* La2Sb (I4/mmm), (110) surface, ending in half a plane of La over LaSb: r²SCAN+rVV10 work function Φ 3.12 eV
* (010) Ca2PtRhO6 surface (C2/m), terminated by Ca2PtRhO6 over Ca2PtRhO6: DFT-r2SCAN work function Φ 4.51 eV
* (010) HgSnSe surface (Cmme), terminated by SnSe over Hg: r²SCAN+rVV10 work function Φ 4.19 eV
* (101) D022 HfGa3 surface, terminated by Ga over Ga and Hf: DFT-r2SCAN work function Φ 4.42 eV
* (101) Ca2Mg2In2N surface (I41/amd), terminated by Mg over CaN, Mg and In: DFT-r2SCAN work function Φ 3.00 eV
* (100) alpha-Ta3P surface, terminated by TaP over Ta: DFT-r2SCAN work function Φ 3.76 eV
* (010) AuV2S4 surface (Imm2), terminated by Au over 2 S: DFT-r2SCAN work function Φ 4.64 eV
* (11-21) ErIrSn surface (P-62m), terminated by IrSn over Er: DFT-r2SCAN work function Φ 4.23 eV
* (112) YIrIn5 surface (P4/mmm), terminated by 2 In over YIrIn: DFT-r2SCAN work function Φ 4.22 eV
* (111) Ba3TaO6 surface (C2/m), terminated by O over O, O and Ba: DFT-r2SCAN work function Φ 4.95 eV
* Zr21S8 (I4/m), (110) surface, ending in Zr over S and 3 Zr: DFT-r2SCAN work function Φ 3.93 eV
* (001) HfTiPd2Cu2In2 surface (P-4m2), terminated by PdCu over HfIn: DFT-r2SCAN work function Φ 4.41 eV
* (210) Pt2Al surface (Pnma), terminated by PtAl over Pt: DFT-r2SCAN work function Φ 5.06 eV
* (100) Co3In2O8 surface (C2/m), terminated by In over 4 O: DFT-r2SCAN work function Φ 5.02 eV
* (10-11) La8IrSe4S3 surface (R-3m), terminated by 2 Se (out of Se2S2) over 4 La: r²SCAN+rVV10 work function Φ 4.04 eV
* (011) V3B4 surface (Immm), terminated by V over V and B: DFT-r2SCAN work function Φ 4.01 eV